Calculated properties

Within r2SCAN+rVV10, Y5AlBi2 (space group Pnma) is found to have a ΔHf of -0.7 eV/atom. monoclinic C7H13NO4 (space group Pc, No. 7) was studied in r2SCAN+rVV10, where its ΔHf equals -0.4 eV/atom.